First-principles data

compound, case, theory, remark, ligand uptake energy (negative = exothermic) [eV]
α-AlF3(01-12) with one added AlF3 unit, "reaction Al* + CO(g) → Al(CO)* at the added Al atom (originally bonded to 5 F), 1.92 nm² cell", r2SCAN+rVV10, not checked against measurements; a state may be metastable, 0.08